DFT results

TiMnCo$_4$Sn$_2$ [P4/nmm] was studied in PBEsol+DMFT, where its largest persistent d-electron local moment in the paramagnet equals 3.554 μ_B and its maximum instantaneous local moment of a d shell equals 3.704 μ_B.

Within PBEsol+DMFT, Hf$_6$ZrTiN$_2$ [P4/mmm] (P4/mmm-ordered, unlike-pair fraction 67%) is found to have a largest persistent d-electron local moment in the paramagnet of 0.399 μ_B, a maximum instantaneous local moment of a d shell of 1.662 μ_B and a quasiparticle mass enhancement 1/Z of 1.112.

Fe3Co3Pd4 [P3m1] was studied in PBEsol+DMFT, where its largest persistent d-electron local moment in the paramagnet equals 2.558 μ_B and its maximum instantaneous local moment of a d shell equals 2.809 μ_B.

Cr3PtN [P-4m2] was studied in PBEsol+DMFT, where its largest persistent d-electron local moment in the paramagnet equals 0.894 μ_B, its maximum instantaneous local moment of a d shell equals 2.235 μ_B and its quasiparticle mass enhancement 1/Z equals 1.829.